LDA predicts that rhombohedral ordered In0.5Ga0.5P0.5As0.5 (R3m) (-2.4% isotropic strain within the (0001) plane) has an E_strain of 13.12 meV atom⁻¹ and an average of the two in-plane principal stresses (tension taken as positive) of -3.777 GPa.
GW (G0W0 from PBEsol) predicts that cubic perovskite BaZrO3 has a theoretical E_gap of 4.82 eV. In experiments on it, the band gap is 5.3 eV (cubic perovskite).